Calculated properties

Within optB88-vdW, Zn₃S₂Se [P3m1, trigonal] ((0001)-plane biaxial strain: +1.5%) is found to have an average electron effective mass of 0.14 m₀. Within LDA, Al5PAs2Sb2 [R3m] is found to have an average electron effective mass of 0.35 m₀.